Formula; System; Functional; Remark; Result
methylated amorphous SiO2 as a model for SiOCH, with 2.8 Si–CH3 nm⁻² and 1.4 OH nm⁻²; "reaction O-[C3H9Si]* + Ru(acac)3 → O-Ru(acac)2* + [C3H9Si]acac (Ru(acac)3 = tris(acetylacetonato)ruthenium) at a full inhibitor layer of (dimethylamino)trimethylsilane (bound by SiMe3(NMe2) + H* → SiC3H9* + C2H7N; 0.7 per nm²), supercell area of 1.45 nm²"; optB88-vdW//r²SCAN+rVV10; "not checked against measurements; a higher saddle may lie on the way; crowded by its periodic images; from a constrained structure, not a true saddle; one patch of a glass that a learned potential made; the slab may have a lower form"; activation barrier relative to the adsorbed state 2.90 eV
otherwise H-covered Si(001)-2×1; reaction GeH4(g) → GeH3* + H* (dissociative adsorption) at neighbouring atoms of two dimers in one row (bare Si and bare Si), 2.36 nm² cell; rev-vdW-DF2//r²SCAN+rVV10; "r2SCAN+rVV10 missed its lab check on barriers; the saddle may be that of another motion"; "E_a from the adsorbed state 0.03 eV; apparent activation energy (TS relative to the separated reactants) -0.34 eV; reverse reaction barrier 2.25 eV"
otherwise H-covered Si0.5Ge0.5(001)-2×1, strained to the lattice of Si (−2.0%); reaction Cl* + H* → HCl(g) (recombinative desorption) at neighbouring atoms of two dimers in one row (Si-Cl and Si-H), 2.36 nm² cell; rev-vdW-DF2//r²SCAN+rVV10; "r2SCAN+rVV10 missed its lab check on barriers; a lower path may exist; one random arrangement of the alloy; the saddle may be that of another motion"; "barrier height 2.79 eV; reverse reaction barrier relative to the adsorbed product state -0.08 eV; overall kinetic barrier for reaction and desorption (largest cumulative climb between any state and a later one) 3.15 eV"